* NaCu3Mn4O12 (space group Im-3): r2SCAN mass of O₂ liberated in step 1 per unit mass of starting material 1.3 %
* Sr₃Hf₂O₇ (space group Ccce, No. 68): r²SCAN+rVV10 calculated band gap 4.80 eV